Calculated properties

crystal; system; functional; remark; result
gas-phase reaction SiH3(NEt2) → SiH2 + HNEt2; -; PBE0-D3(BJ); -; "magnitude of the transition state's imaginary frequency 1542 cm-1; Si-H distance in the transition state (breaking bond) 1.602 Å; Si-N distance in the transition state (breaking bond) 1.878 Å; N-H distance in the transition state (forming bond) 1.407 Å"
I2 stacking fault on (0001) in a random wurtzite Ga0.917In0.083N alloy; neglecting segregation; PBEsol on r²SCAN geometries; the same calculation in r2SCAN missed its lab check; fault energy 43.0 mJ/m²